Crystal; Symmetry; Case; Theory; Result
barium calcium titanium oxide BaCaTi2O6; No. 123; -; GLLB-SC; conduction-band effective mass 0.75 mₑ
cobalt digermanide (CoGe2); No. 64; P = 4 GPa; PBEsol; "distance from Ge to its farthest first-shell neighbor 2.957 Å; volumetric change -2.504 %"